Task: estimate the transition-state theory on HSE06-D3(BJ)//r2SCAN+rVV10 result for the reaction N-H* + Ru(EtCp)2 → N-Ru(EtCp)* + EtCpH (Ru(EtCp)2 = bis(ethylcyclopentadienyl)ruthenium) at a full inhibitor layer of (3-aminopropyl)triethoxysilane (bound by APTES → SiC9H22NO3* + H*; 1.7 per nm²), less one molecule per cell, on amorphous Si3N4 with 4.3 NH2 and 4.3 NH per nm² (1.16 nm² cell, gas at 10 Pa) (remark: not checked against measurements; an unconfirmed saddle; its edge-sharing tetrahedra may be unusually reactive; one patch of a glass that a learned potential made; the separated products may be too high; the slab has a lower form; with estimated vibrations).
Answer: log10(r_net / s⁻¹) per site at 150 °C, competing reactions neglected -19.5, log10(r_net / s⁻¹) per site at 250 °C, competing reactions neglected -15.6 and log10(r_net / s⁻¹) per site at 350 °C, competing reactions neglected -13.2

Q: What does transition-state theory on optB88-vdW//r2SCAN+rVV10 give for the reaction [C6H6N]* + Mo(CO)6 → [C6H6N]Mo(CO)5* + CO at a full inhibitor layer of aniline (bound by aniline → C6H6N* + ½ H2; 4.5 per nm²), less one molecule per cell, on bare TiN(100) surface (1.78 nm² cell, gas at 10 Pa) (remark: not checked against measurements; its electronic state is in doubt; with estimated vibrations)?
A: The log10(r_net / s⁻¹) per site at 150 °C, competing reactions neglected is -12.6, the log10(r_net / s⁻¹) per site at 250 °C, competing reactions neglected is -10.7 and the log10(r_net / s⁻¹) per site at 350 °C, competing reactions neglected is -9.4.

Q: What does transition-state theory on optB88-vdW//r2SCAN+rVV10 give for the reaction WCl5 → WCl4* + Cl* at a full inhibitor layer of butanethiol (bound by BuSH → C4H9S* + ½ H2; 6.1 per nm²) on clean (110) surface of tungsten (1.48 nm² cell, gas at 10 Pa) (remark: not checked against measurements; from a constrained structure, not a true saddle; the adsorbed precursor is ionized, so this holds only at about one per cell; the inhibitors move aside, over an unknown barrier; the product can fall back, so it assumes a further step that takes 1 s; the top may be a constrained point on the way into the layer; with estimated vibrations)?
A: The log10(r_net / s⁻¹) per site at 250 °C, competing reactions neglected is -25.1, the log10(r_net / s⁻¹) per site at 400 °C, competing reactions neglected is -22.4 and the log10(r_net / s⁻¹) per site at 550 °C, competing reactions neglected is -20.8.

Q: What does transition-state theory on ωB97M-V//r2SCAN+rVV10 give for the reaction O-H* + Ir(MeCp)(chd) → O-Ir(chd)* + MeCpH (Ir(MeCp)(chd) = (1,3-cyclohexadiene)(methylcyclopentadienyl)iridium) on methylated amorphous SiO2 (a model of SiOCH), with 2.8 Si-CH3 and 1.4 OH per nm² (1.45 nm² cell, gas at 10 Pa) (remark: r2SCAN+rVV10 missed its lab check on sticking probabilities; one patch of a glass that a learned potential made; the slab may have a lower form)?
A: The log10(r_net / s⁻¹) per site at 150 °C, competing reactions neglected is -14.1, the log10(r_net / s⁻¹) per site at 250 °C, competing reactions neglected is -10.9, the log10(r_net / s⁻¹) per site at 350 °C, competing reactions neglected is -9.1 and the log10(r_net / s⁻¹) per site at 450 °C, competing reactions neglected is -7.9.

Task: estimate the transition-state theory on r2SCAN+rVV10 result for the reaction HfCl4 → HfCl3* + Cl* at a full inhibitor layer of (dimethylamino)trimethylsilane (bound by SiMe3(NMe2) + H* → SiC3H9* + C2H7N; 2.8 per nm²) on (0001)-oriented wurtzite ZnO with a hydroxyl-terminated surface carrying 5.6 bridged OH groups/nm² (1.44 nm² cell, gas at 10 Pa) (remark: not checked against measurements; a product has no bond to the surface, and might desorb; a surface atom is drawn up, over an unknown barrier; the polar slab has an unscreened field; the product can fall back, so it assumes a further step that takes 1 s; with estimated vibrations).
Answer: log10(r_net / s⁻¹) per site at 150 °C, competing reactions neglected -9.9, log10(r_net / s⁻¹) per site at 250 °C, competing reactions neglected -8.4 and log10(r_net / s⁻¹) per site at 350 °C, competing reactions neglected -8.8

Q: What does transition-state theory on HSE06-D3(BJ)//r2SCAN+rVV10 give for the reaction O-H* + Hf(NO3)4 → O-Hf(NO3)3* + HNO3 at a full inhibitor layer of acetic acid (bound by AcOH + OH* → C2H3O2* + H2O; 6.7 per nm²), less one molecule per cell, on a-HfO2 with a surface OH coverage of 6.7 per nm² (1.19 nm² cell, gas at 10 Pa) (remark: not checked against measurements; a surface atom is drawn up, over an unknown barrier; from a constrained structure, not a true saddle; one patch of a glass that a learned potential made; with estimated vibrations)?
A: The log10(r_net / s⁻¹) per site at 150 °C, competing reactions neglected is -4.0, the log10(r_net / s⁻¹) per site at 250 °C, competing reactions neglected is -3.4 and the log10(r_net / s⁻¹) per site at 350 °C, competing reactions neglected is -3.4.

Q: What does transition-state theory on HSE06-D3(BJ)//r2SCAN+rVV10 give for the reaction O-[C6H11]* + MoO2Cl2 → O-MoOCl2(O[C6H11])* at a full inhibitor layer of 3-hexyne (bound by hexyne + H* → C6H11*; 2.7 per nm²), less one molecule per cell, on a-WO3 with 4.1 OH/nm² (W native oxide model) (1.46 nm² cell, gas at 10 Pa) (remark: not checked against measurements; one patch of a glass that a learned potential made; the product can fall back, so it assumes a further step that takes 1 s; with estimated vibrations)?
A: The log10(r_net / s⁻¹) per site at 250 °C, competing reactions neglected is -19.2, the log10(r_net / s⁻¹) per site at 400 °C, competing reactions neglected is -15.1 and the log10(r_net / s⁻¹) per site at 550 °C, competing reactions neglected is -13.4.

Q: What does transition-state theory on optB88-vdW//r2SCAN+rVV10 give for the reaction O-H* + Ru(cymene)(chd) → O-Ru(cymene)(chd·H)* (Ru(cymene)(chd) = (1,3-cyclohexadiene)(p-cymene)ruthenium) on a-MoO3 surface (4.1 OH nm⁻²) representing the native oxide of molybdenum (1.46 nm² cell, gas at 10 Pa) (remark: r2SCAN+rVV10 missed its lab check on sticking probabilities; a lower path may exist; an upper limit; from a constrained structure, not a true saddle; one patch of a glass that a learned potential made; the product can fall back, so it assumes a further step that takes 1 s; with estimated vibrations)?
A: The log10(r_net / s⁻¹) per site at 150 °C, competing reactions neglected is -8.0, the log10(r_net / s⁻¹) per site at 250 °C, competing reactions neglected is -6.5, the log10(r_net / s⁻¹) per site at 350 °C, competing reactions neglected is -5.6 and the log10(r_net / s⁻¹) per site at 450 °C, competing reactions neglected is -6.0.